First-principles data

| Compound | Case | Theory | Remark | Thermochemical threshold energy at 0 K [eV] |
|---|---|---|---|---|
| the gas-phase dissociative electron attachment e⁻ + SbO(OH)2 → Sb(OH)2⁻ + O | - | PBE0-D3(BJ)//ωB97X-D3(BJ) | not checked against measurements | 2.23 |
| gas-phase reaction e + InFBr₂ → InBr₂ + F⁺ + 2e | - | PBE0-D3(BJ)//ωB97X-D3(BJ) | not checked against measurements | 21.71 |
| the gas-phase ion-pair formation e⁻ + Pd(CO)2 → Pd(CO)⁻ + CO⁺ + e⁻ | - | PBE0-D3(BJ)//ωB97X-D3(BJ) | not checked against measurements | 14.95 |
| the gas-phase dissociative electron attachment e⁻ + ScBr → Sc + Br⁻ | - | ωB97M-V//ωB97X-D3(BJ) | not checked against measurements; a ground state's spin is unsure | 0.46 |
| reaction YCl₃(g) + e⁻ → YCl₂⁺(g) + Cl⁻(g) + e⁻ | - | CCSD(T)//ωB97X-D3(BJ) | not checked against measurements | 8.42 |
| gas-phase dissociative electron attachment e⁻ + MoCl(OEt) → Mo(OEt) + Cl⁻ | - | CCSD(T)//ωB97X-D3(BJ) | not checked against measurements | 0.82 |
| the gas-phase dissociative ionization e⁻ + InH(NMe2)2 → InH(NMe2)⁺ + NMe2 + 2 e⁻ | - | r2SCAN-D4//ωB97X-D3(BJ) | not checked against measurements | 8.75 |
| gas-phase dissociative ionization e⁻ + AgCl(CNMe) → Ag(CNMe)⁺ + Cl + 2 e⁻ | CNMe: methyl isocyanide | B2GP-PLYP-D3(BJ)//ωB97X-D3(BJ) | not checked against measurements | 9.94 |